[r2SCAN meta-GGA] Aurivillius-phase strontium bismuth tantalum oxide [Cmc2_1], Ag_Bi center: Ag–O nearest-neighbour bond length for charge -2 = 2.39 Å, off-center distance of the Ag dopant, charge state -2 = 0.12 Å
[DD-RSH-CAM] tetragonal perovskite barium metatitanate, Ag_Ti center (remark: the perfect host is probably unstable at 0 K; this charge state isn't settled): Ag–O nearest-neighbour bond length for charge -2 = 2.14 Å, off-center distance of the Ag dopant, charge state -2 = 0.13 Å, Ag–O nearest-neighbour bond length for charge -3 = 2.26 Å, off-center distance of the Ag dopant, charge state -3 = 0.03 Å